Simulation summary

formula	symmetry	theory	remark	result
HfTaV2O6	No. 146	MACE-MPA-0 (machine-learned potential)	not the ground state	elastic constant C44 71.02 GPa; Poisson's ratio (Hill average) 0.370; longitudinal speed of sound in a polycrystal 5.691 km/s; transverse speed of sound in a polycrystal 2.587 km/s; elastic Debye temperature 380.1 K
InBN2	No. 156	HSEsol	-	electron effective mass 0.24 m_e